C12H10Br2CdN2O4 [No. 2]
functional: MACE-MPA-0+D3(BJ) (machine-learned potential)
remark: doubtful: it relaxed to a cell whose proportions differ from the given one's by over 8%
shear modulus (Hill average): 6.69 GPa
Young's modulus (Hill average): 18.03 GPa
Poisson's ratio (Hill average): 0.347